Crystal	Symmetry	System	Method	Result
ZnAl2O4 spinel	Fd-3m	-0.75% uniaxial strain along [110]	rigid-ion Morse (force field)	energy relative to the unstrained cell 0.403 meV/atom; uniaxial stress, positive in tension -1.858 GPa
Al2BAs3	P3m1	+0.5% uniaxial strain along [0001]	MS2	energy relative to the unstrained cell 0.305 meV/atom; uniaxial stress, positive in tension 0.936 GPa
AuAgCl6	R-3	-0.5% biaxial strain in the (0001) plane	PBEsol+D3(BJ)-ATM	energy relative to the unstrained cell 0.099 meV/atom; mean in-plane stress, positive in tension -0.144 GPa
rhombohedral perovskite KNbO₃	-	-1% biaxial strain in the (11-20) plane	DFT (r2SCAN)	energy relative to the unstrained cell 2.078 meV/atom; mean in-plane stress, positive in tension -2.625 GPa
trigonal Co₂AgAl	P3m1, #156	+2% uniaxial strain along [1-100]	EAM (force field)	energy relative to the unstrained cell 2.182 meV/atom; uniaxial stress, positive in tension 2.500 GPa
orthorhombic HfSn₂	Cmcm, #63	-0.75% biaxial strain in the (001) plane	MACE-MPA-0 (machine-learned potential)	energy relative to the unstrained cell 0.976 meV/atom; mean in-plane stress, positive in tension -0.922 GPa
Sr2Ca2SbBiO	I4mm	+1% uniaxial strain along [001]	MS-PBEl	energy relative to the unstrained cell 0.529 meV/atom; uniaxial stress, positive in tension 0.629 GPa
rhombohedral Y₂LuAlO₆	R-3, #148	+1% biaxial strain in the (10-10) plane	DFT-PBEsol	energy relative to the unstrained cell 2.038 meV/atom; mean in-plane stress, positive in tension 2.692 GPa
GeSi3	P-6m2	-2% biaxial strain in the (0001) plane	GFN1-xTB (tight binding)	energy relative to the unstrained cell 10.43 meV/atom; mean in-plane stress, positive in tension -3.806 GPa
tetragonal Sn₂GeSi	P-4m2, #115	-1.5% biaxial strain in the (001) plane	revTPSS	energy relative to the unstrained cell 3.749 meV/atom; mean in-plane stress, positive in tension -1.468 GPa
monoclinic Gd₂Si₂O₇	C2/m, #12	+1.5% biaxial strain in the (100) plane, other dimensions held	rigid-ion Morse (force field)	energy relative to the unstrained cell 4.864 meV/atom; mean in-plane stress, positive in tension 3.683 GPa
delafossite AgInO₂	-	-2.4% uniaxial strain along [1-100]	PET-OMat-S (machine-learned potential)	energy relative to the unstrained cell 3.418 meV/atom; uniaxial stress, positive in tension -2.938 GPa